Calculated properties

r²SCAN+rVV10 predicts that the reaction MoO2Cl2 → MoOCl2* + O* at a full inhibitor layer of butanal (bound by butanal → C4H7O* + ½ H2; 3.8 per nm²) on clean (0001) surface of ruthenium (surface cell area 1.57 nm²) (remark: an unconfirmed saddle; the inhibitors move aside, over an unknown barrier) has a q_Bader of the reacting Mo atom at the transition state of 1.90 e and a q_Bader of the reacting O atom at the transition state of -0.96 e.

transition-state theory on r²SCAN+rVV10 gives W(CO)6 adsorbed on a full inhibitor layer of aniline (bound by aniline → C6H6N* + ½ H2; 2.7 per nm²), less one molecule per cell, on clean (110) surface of tungsten (lateral cell area 1.48 nm², under 10 Pa of gas) (remark: not checked against measurements; with estimated vibrations) a log10(θ) at adsorption-desorption equilibrium for the intact molecule, 250 °C, reactions ignored of -9.9.

optB88-vdW//r²SCAN+rVV10 gives the reaction O-H* + Ir(MeCp)(chd) → O-Ir(chd)* + MeCpH (Ir(MeCp)(chd) = (1,3-cyclohexadiene)(methylcyclopentadienyl)iridium) at a full inhibitor layer of (dimethylamino)trimethylsilane (bound by SiMe3(NMe2) + H* → SiC3H9* + C2H7N; 2.8 per nm²), less one molecule per cell, on amorphous SiO2 with 4.1 OH/nm² (surface cell area 1.45 nm²) (remark: not checked against measurements; one patch of a glass that a learned potential made; the slab has a lower form) a ΔE‡ relative to the separated reactants of 0.90 eV, an energy barrier with respect to the adsorbed state of 1.84 eV, a transition-state destabilization by the inhibitor (positive if raised), inhibited minus uninhibited surface at their respective best sites of 0.53 eV, a final-state energy with products adsorbed, relative to reactants at infinite separation of 0.21 eV and a reaction energy between isolated reactants and isolated products of 1.01 eV.

HSE06-D3(BJ)//r²SCAN+rVV10 gives the reaction [C6H5O]* + Hf(NMe2)4 → NMe2* + [C6H5O]Hf(NMe2)3 (Hf(NMe2)4 = tetrakis(dimethylamido)hafnium) at a full inhibitor layer of phenol (bound by phenol → C6H5O* + H*; 1.7 per nm²) on amorphous Si3N4 surface with 4.3 NH2 nm⁻² and 4.3 NH nm⁻² (surface cell area 1.16 nm²) (remark: not checked against measurements; its edge-sharing tetrahedra may be unusually reactive; one patch of a glass that a learned potential made; the slab has a lower form) a final-state energy with products adsorbed, relative to reactants at infinite separation of -0.99 eV and a reaction energy between isolated reactants and isolated products of -0.07 eV.

optB88-vdW//r²SCAN+rVV10 gives the reaction O-H* + Hf(NMe2)4 → O-Hf(NMe2)3* + HNMe2 (Hf(NMe2)4 = tetrakis(dimethylamido)hafnium) at a full inhibitor layer of FC6H4NH2 (bound by FC6H4NH2 + OH* → C6H5NF* + H2O; 3.3 per nm²) on amorphous HfO2 with 6.7 OH/nm² (surface cell area 1.19 nm²) (remark: not checked against measurements; a surface atom is drawn up, over an unknown barrier; one patch of a glass that a learned potential made; the inhibitors move aside, over an unknown barrier) a final-state energy with products adsorbed, relative to reactants at infinite separation of -0.67 eV and a reaction energy between isolated reactants and isolated products of -0.53 eV.

optB88-vdW//r²SCAN+rVV10 predicts that the reaction Hf(NMe2)4 → C8H23HfN4* + H* (by C-H scission, on the surface's metal atoms; Hf(NMe2)4 = tetrakis(dimethylamido)hafnium) at a full inhibitor layer of aniline (bound by aniline → C6H6N* + ½ H2; 3.9 per nm²) on Mo(110)-(2×1)-O (0.5 ML, threefold hollow sites) (surface cell area 1.82 nm²) (remark: not checked against measurements; a product has no bond to the surface, and might desorb; the inhibitors move aside, over an unknown barrier) has a final-state energy with products adsorbed, relative to reactants at infinite separation of 0.09 eV.

transition-state theory on r²SCAN+rVV10 predicts that the reaction MoO2Cl2 → MoO2Cl* + Cl* at a full inhibitor layer of ethanol (bound by EtOH → C2H5O* + H*; 5.1 per nm²) on bare C54-TiSi2(001) slab (lateral cell area 1.57 nm², under 10 Pa of gas) (remark: not checked against measurements; from a constrained structure, not a true saddle; the slab has a lower form; the top may be a constrained point on the way into the layer; with estimated vibrations) has an Arrhenius Ea of the reaction from the adsorbed state at 400 °C of 0.36 eV, a log10(k_rev/s⁻¹) at 400 °C of 2.4 and a log10 of the gross forward rate per site in s⁻¹ at 400 °C, not corrected for the reverse reaction of 0.3.

r²SCAN+rVV10 gives the reaction O-H* + Ru(dmbd)(CO)3 → O-Ru(CO)3(dmbd·H)* (Ru(dmbd)(CO)3 = tricarbonyl(2,3-dimethylbutadiene)ruthenium) on hydroxylated rutile SnO2 (110) slab with 4.7 terminal OH/nm² and 4.7 bridging OH/nm² (surface cell area 1.29 nm²) (remark: this method missed its lab check on barriers; other bonds change too; sensitive to the slab's thickness; the saddle may be that of another motion) an energy barrier with respect to the adsorbed state of 1.11 eV and a ΔE‡ relative to the separated reactants of 0.45 eV.

rev-vdW-DF2//r²SCAN+rVV10 gives the reaction Si-H* + Hf(NEtMe)4 → Si-NEtMe* + HfH(NEtMe)3 (Hf(NEtMe)4 = tetrakis(ethylmethylamido)hafnium) on Si0.5Ge0.5(100)-(2×1), with one H on each dimer atom (1.22 nm² cell) (remark: not checked against measurements; one random arrangement of the alloy) a final-state energy with products adsorbed, relative to reactants at infinite separation of -0.40 eV, a reaction energy between isolated reactants and isolated products of 0.33 eV and a gaseous product desorption energy of 0.73 eV.

transition-state theory on HSE06-D3(BJ)//r²SCAN+rVV10 predicts that HfCl4 adsorbed on a full inhibitor layer of (dimethylamino)trimethylsilane (bound by SiMe3(NMe2) + H* → SiC3H9* + C2H7N; 2.8 per nm²), less one molecule per cell, on wurtzite CoO(0001) with 5.7 bridging OH per nm² (a model of cobalt's native oxide) (1.40 nm² cell) (remark: not checked against measurements; with estimated vibrations) has an activation energy for molecular desorption from the Arrhenius equation at 250 °C of 3.54 eV, a base-10 logarithm of the rate constant for desorption of the intact molecule in s⁻¹ at 150 °C of -24.2, a base-10 logarithm of the rate constant for desorption of the intact molecule in s⁻¹ at 250 °C of -16.2 and a base-10 logarithm of the rate constant for desorption of the intact molecule in s⁻¹ at 350 °C of -10.7.

rev-vdW-DF2//r²SCAN+rVV10 gives the reaction O-[C3H9Si]* + MoCl5 → O-MoCl4* + [C3H9Si]Cl at a full inhibitor layer of (dimethylamino)trimethylsilane (bound by SiMe3(NMe2) + H* → SiC3H9* + C2H7N; 2.7 per nm²), less one molecule per cell, on amorphous MoO3 with 4.1 OH per nm² (a model of molybdenum's native oxide) (1.46 nm² cell) (remark: not checked against measurements; may be too low, as electrons probably enter the slab's coarsely sampled conduction band; one patch of a glass that a learned potential made) a ΔE‡ relative to the separated reactants of 1.71 eV and an energy barrier with respect to the adsorbed state of 2.74 eV.

transition-state theory on optB88-vdW//r²SCAN+rVV10 gives Mo(CO)6 adsorbed on a full inhibitor layer of ethanethiol (bound by EtSH → C2H5S* + ½ H2; 5.0 per nm²) on clean (100)-oriented TiN surface (lateral cell area 1.78 nm², under 10 Pa of gas) (remark: not checked against measurements; its electronic state is in doubt; with estimated vibrations) a log10(θ) at adsorption-desorption equilibrium for the intact molecule, 250 °C, reactions ignored of -8.4.